Within ωB97M-V/SMD//B3LYP-D4, the fourth transition state in the aqueous cleavage of the Si-O bond of Si(OH)3-OSiH3 (a cluster model of SiO2) by water (helped by HF) (3 further explicit waters, etchant at 1 mol/L, associative path; at this point: Si-O breaks) is found to have a Wiberg bond index (WBI) for the Si-O bond to the departing group of 0.24, a charge of the central Si in Knizia's intrinsic atomic orbital scheme of 1.90 e and a charge of the departing O atom in the intrinsic atomic orbital basis of -0.87 e.
intermediate IM2 in the Si-O bond-breaking reaction of HF2⁻(aq) with the SiO2 model cluster Si(OH)3-OSiH3 (2 further explicit waters, etchant at 1 mol/L, associative path; at this point: adduct) was studied in ωB97M-V/SMD//B3LYP-D4, where its Wiberg bond index (WBI) for the Si-O bond to the departing group equals 0.40, its charge of the central Si in Knizia's intrinsic atomic orbital scheme equals 1.92 e, its charge of the departing O atom in the intrinsic atomic orbital basis equals -0.89 e and its Si–F Wiberg index for the newly created bond equals 0.51.
Within ωB97M-V/SMD//B3LYP-D4, the first transition state in the aqueous cleavage of the Si-O bond of Si(OH)3-OAl(OH)2(H2O) (a cluster model of a silicate of Al) by OH⁻ (3 further explicit waters, etchant at 1 mol/L, associative path; at this point: Si-O forms and 2 H transfers) is found to have a Wiberg bond index (WBI) for the Si-O bond to the departing group of 0.64, a charge of the central Si in Knizia's intrinsic atomic orbital scheme of 1.85 e, a charge of the departing O atom in the intrinsic atomic orbital basis of -1.01 e and a Wiberg bond index of the forming Si–O bond of 0.49.
Within ωB97M-V/SMD//B3LYP-D4, the first transition state in the aqueous cleavage of the Si-O bond of Si(OH)F2-OSiH3 (a cluster model of SiO2) by water (helped by NH4⁺) (3 further explicit waters, etchant at 1 mol/L, associative path; at this point: Si-O forms) is found to have a Wiberg bond index (WBI) for the Si-O bond to the departing group of 0.73, a charge of the central Si in Knizia's intrinsic atomic orbital scheme of 2.00 e, a charge of the departing O atom in the intrinsic atomic orbital basis of -1.02 e and a Wiberg bond index of the forming Si–O bond of 0.25.
the first transition state in the aqueous cleavage of the Si-O bond of Si(OH)3-OSi(OH)3 (a cluster model of SiO2) by acid hydrolysis with H3O⁺ (no further explicit waters, etchant at 1 mol/L, associative path; at this point: Si-O forms) was studied in ωB97M-V/SMD//B3LYP-D4, where its Wiberg bond index (WBI) for the Si-O bond to the departing group equals 0.50, its charge of the central Si in Knizia's intrinsic atomic orbital scheme equals 1.98 e, its charge of the departing O atom in the intrinsic atomic orbital basis equals -0.81 e and its Wiberg bond index of the forming Si–O bond equals 0.05.
the first intermediate in the aqueous cleavage of the Si-O bond of Si(OH)2F-OSi(OH)3 (a cluster model of SiO2) by water (helped by H2SO4) (3 further explicit waters, etchant at 1 mol/L, its parts already together, associative path; at this point: adduct) was studied in ωB97M-V/SMD//B3LYP-D4, where its Wiberg bond index (WBI) for the Si-O bond to the departing group equals 0.67, its charge of the central Si in Knizia's intrinsic atomic orbital scheme equals 1.94 e and its charge of the departing O atom in the intrinsic atomic orbital basis equals -1.02 e.
the first intermediate in the aqueous cleavage of the Si-O bond of Si(OSiH3)2(OH)-OSiH3 (a cluster model of SiO2) by H3PO4 with H3O⁺ (3 further explicit waters, etchant at 1 mol/L, its parts already together, associative path; at this point: adduct) was studied in ωB97M-V/SMD//B3LYP-D4, where its Wiberg bond index (WBI) for the Si-O bond to the departing group equals 0.70, its charge of the central Si in Knizia's intrinsic atomic orbital scheme equals 1.87 e and its charge of the departing O atom in the intrinsic atomic orbital basis equals -1.01 e.
Within ωB97M-V/SMD//B3LYP-D4, the third intermediate in the aqueous cleavage of the Si-O bond of SiF3-OAs(OH)2 (a cluster model of arsenic-doped oxide) by F⁻ (3 further explicit waters, etchant at 1 mol/L, associative path; at this point: adduct) is found to have a Wiberg bond index (WBI) for the Si-O bond to the departing group of 0.36, a charge of the central Si in Knizia's intrinsic atomic orbital scheme of 1.97 e and a charge of the departing O atom in the intrinsic atomic orbital basis of -0.77 e.